Simulation summary

crystal; space group; functional; energy of formation [eV per atom]
ordered In₀.₅Ga₀.₅S₀.₅Se₀.₅; P6₃mc; HSE06+D3(BJ); -0.7
ordered In₀.₂Ga₀.₂Al₀.₆Sb; R3m; LDA; -0.2
Al2Ga2PAs3; Pmm2; r²SCAN; -0.6
SrSnTe2; R-3m; GGA-PBEsol; -1.0